Compound; System; Method; Remark; Result
reduced-density amorphous InGaZnO4 (ρ = 5.53 g cm⁻³); "Ga atom (bonded to 5 O; 3.40 Å from the defect) at an O vacancy holding one H (charge +1; as H on metal; the missing O was bonded to 1 Ga and 2 Zn; nearest metals Zn at 2.1 Å, Ga at 2.2 Å, Zn at 2.5 Å, Zn at 3.3 Å and Ga at 3.8 Å)"; r2SCAN; "such values missed their lab check; a learned potential made the glass; includes a lasting rearrangement of the glass"; "C_Q(⁷¹Ga) 12.2 MHz; η (EFG) 0.23"
loss of one H atom from adsorbed MoO(C2H5)Cl2 to the Mo(110) surface, leaving MoO(C2H4)Cl2* and H*; -; harmonic transition-state theory on optB88-vdW//rev-vdW-DF2; the same calculation in rev-vdW-DF2 missed its lab check on barriers; "log10 of the rate constant of the forward reaction in s⁻¹ at 200 °C 7.9; log10 of the rate constant of the forward reaction in s⁻¹ at 300 °C 8.7; log10 of the rate constant of the forward reaction in s⁻¹ at 400 °C 9.3; log₁₀(k_−1/s⁻¹), reverse step, per site with θ = 1 for each reacting adsorbate, T = 300 °C 3.4"
CBr⁻ + N dissociation channel of electron attachment to an isolated BrCN molecule; parent molecule: cyanogen bromide; PBE0-D3(BJ)//ωB97X-D3(BJ); not checked against measurements; 0 K thermochemical limit for the reaction 6.46 eV
reaction [Al(C2H5NO2)(OH)(H2O)4]²⁺ ⇌ [Al(C2H4NO2)(OH)(H2O)3]⁺ + H2O + H⁺ in aqueous solution; ligand, in any protonation state: glycinate; r²SCAN-D4/SMD//B3LYP-D4 with no outer waters and a literature proton hydration energy; "the same calculation in ωB97M-V/SMD missed its lab check; the method's mean absolute error on like measurements is 4.0 log units"; −log K_a at 25 °C 1.2
amorphous Si3N4 with 4.3 NH2 and 4.3 NH per nm²; "reaction C6H5S* + H2O → PhSH + OH* at a full inhibitor layer of benzenethiol (bound by PhSH + NH2* → C6H5S* + NH3; 3.4 per nm²), 1.16 nm² cell"; HSE06-D3(BJ)//r²SCAN+rVV10; "r2SCAN+rVV10 missed its lab check on layers' densities and losses; its edge-sharing tetrahedra may be unusually reactive; one patch of a glass that a learned potential made; the slab has a lower form"; "transition-state energy relative to the adsorbed state 1.37 eV; TS energy relative to separated reactants 1.07 eV; final-state energy with products adsorbed, relative to reactants at infinite separation -0.50 eV; reaction energy from the separated reactants to the separated products 0.19 eV; energy required to desorb the gaseous product 0.69 eV"
amorphous Al2O3 with 7.2×10¹⁴ OH/cm²; "MoOF4 adsorbed on a full inhibitor layer of aniline (bound by aniline + OH* → C6H6N* + H2O; 4.5 per nm²), less one molecule per cell,, surface cell area 1.11 nm²"; r²SCAN+rVV10; "one patch of a glass that a learned potential made; the adsorbed precursor has a lower state, perhaps behind a barrier; the slab has a lower form"; "nearest-neighbour distance from the molecule's O to inhibitor H 1.96 Å; d(F_ads–Al_surf), shortest 1.83 Å; precursor Mo height above the top non-hydrogen atom of the undisturbed layer -1.4 Å; net QTAIM (Bader) charge of the adsorbed species -0.73 e"
YAG (Al5Y3O12); lanthanum substituting for aluminum, 16a site, CN = 6 (O), d_avg = 1.92 Å; HSE06; "less sure for a partly filled d or f shell; a charge may not be stable; the carriers may be the host's own; the host's gap may be too narrow"; "(+1/+2) CTL above the VBM 0.24 eV; (+1/+2) CTL below the CBM 6.05 eV"
pristine Ru(0001); "bis(cyclopentadienyl)ruthenium adsorbed on a full inhibitor layer of acetylacetone (enol) (bound by Hacac → C5H7O2* + ½ H2; 2.5 per nm²), surface cell area 1.57 nm²"; transition-state theory on r²SCAN+rVV10; "not checked against measurements; with estimated vibrations"; "Arrhenius activation energy E_a,des for desorption of the intact molecule, T = 250 °C 0.71 eV; log10 of the frequency factor for molecular desorption in s⁻¹ at 250 °C 16.3; log10(k_des/s⁻¹) for molecular desorption at 150 °C 7.8; log10(k_des/s⁻¹) for molecular desorption at 250 °C 9.5; log10(k_des/s⁻¹) for molecular desorption at 350 °C 10.5"